We ran r²SCAN+rVV10 on InAl₂As₃ (Imm2) and found that its net magnetic moment μ is 0.00 μB per atom.

When CuPt-ordered In₀.₅Ga₀.₅P is calculated with DFT-HSE06, the net magnetic moment μ is 0.00 μB per atom.

We ran r²SCAN+rVV10 on KMn₄As₃ (P4/mmm) and found that its net magnetic moment μ is 0.00 μB per atom.

We ran DFT-HSE06 on cubic indium(III) phosphide (F-43m) and found that its net magnetic moment μ is 0.00 μB per atom.

When CuIn₂ (Fm-3m) is calculated with DFT-PBEsol, the net magnetic moment μ is 0.00 μB per atom.

We ran DFT-r2SCAN on Sr₂BiNbO₆ (R3) and found that its net magnetic moment μ is 0.00 μB per atom.

When CaSn₂S₃ (P-3m1) is calculated with DFT-r2SCAN, the net magnetic moment μ is 0.00 μB per atom.

When BaAsO₂I (Ama2) is calculated with r²SCAN+rVV10, the net magnetic moment μ is 0.00 μB per atom.

We ran DFT-r2SCAN on Hg₃Tl₇ (P6₃mc) and found that its net magnetic moment μ is 0.00 μB per atom.

We ran DFT-HSE06 on SrPbTi₂O₆ (P4mm) and found that its net magnetic moment μ is 0.00 μB per atom.

We ran DFT-r2SCAN on Zn₃WN₄ (P-43m) and found that its net magnetic moment μ is 0.00 μB per atom.

When Bi₂NbSbO₈ (C2) is calculated with r²SCAN+rVV10, the net magnetic moment μ is 0.00 μB per atom.

When SbSF (Pnma) is calculated with rev-vdW-DF2, the net magnetic moment μ is 0.00 μB per atom.

When MgAg₇ (P-6m2) is calculated with DFT-r2SCAN, the net magnetic moment μ is 0.00 μB per atom.

We ran DFT-r2SCAN on Ca₂Pd₂Cu (Immm) and found that its net magnetic moment μ is 0.00 μB per atom.

We ran DFT-r2SCAN on Li₃Zn₂SbO₆ (C2/m) and found that its net magnetic moment μ is 0.00 μB per atom.

We ran r²SCAN+rVV10 on La₂Rh₂I (P6₃/mmc) and found that its net magnetic moment μ is 0.00 μB per atom.

We ran r²SCAN+D4 on silver hydrogen fluoride (P4/mmm) and found that its net magnetic moment μ is 0.00 μB per atom.

When Y₄MgRh₆Ge₆ (Im-3m) is calculated with DFT-r2SCAN, the net magnetic moment μ is 0.00 μB per atom.

We ran DFT-PBEsol on Cu2Be3P (R-3m) and found that its net magnetic moment μ is 0.00 μB per atom.

When Ba₂CaBr₆ (P-62m) is calculated with DFT-r2SCAN, the net magnetic moment μ is 0.00 μB per atom.

We ran DFT-PBEsol on AgGa (R-3m) and found that its net magnetic moment μ is 0.00 μB per atom.

When zirconium nitride iodide (I-4m2) is calculated with r²SCAN+rVV10, the net magnetic moment μ is 0.00 μB per atom.

When ordered Ba₀.₅Sr₀.₅Cd₂ (Imm2) is calculated with DFT-r2SCAN, the net magnetic moment μ is 0.00 μB per atom.